Calculations on triclinic C₁₈H₃₈N₄O₈ (space group No. 2) with r²SCAN+rVV10 yield an electron effective mass at 9° from the b axis of 2.8 m0 and an effective electron mass at 11° to the a* axis of 6.3 m0.

With r²SCAN+rVV10, we obtain for triclinic TlTaH₂Cl₈ (space group No. 2) an electron m* at 3° relative to [101̄] of 1.0 m0, an electron m* at 12° relative to [101] of 4.5 m0 and a me* at 3° from the (010) plane normal of 7.5 m0.

With r²SCAN+rVV10, we obtain for rhombohedral Sn₂SeCl₂ (space group No. 166) an in-plane (ab) electron effective mass of 0.24 m0 and a conduction-band effective mass along c of 1.5 m0.

Calculations on trigonal CdNpI₆ (space group No. 162) with r²SCAN+rVV10 yield an in-plane (ab) electron effective mass of 16 m0 and a conduction-band effective mass along c of 4.8 m0.

With r²SCAN, we obtain for HgZnPdF6 (space group P-31c) an in-plane (ab) electron effective mass of 0.48 m0 and a conduction-band effective mass along c of 0.50 m0.

Calculations on rhombohedral Ca₂YSbO₆ (space group No. 146) with r²SCAN yield an in-plane (ab) electron effective mass of 0.51 m0 and a conduction-band effective mass along c of 0.50 m0.

With r²SCAN+rVV10, we obtain for monoclinic C₁₃H₉FN₂O₄ (space group No. 4) an electron effective mass along the b axis of 2.9 m0 and an electron mass parallel to the a-axis of 28 m0.

With r²SCAN, we obtain for monoclinic K₃SbBr₂F₆ (space group No. 12) an electron effective mass at 7° from the c axis of 1.1 m0, an electron effective mass along the b axis of 1.2 m0 and an effective electron mass at 7° to the a* axis of 1.3 m0.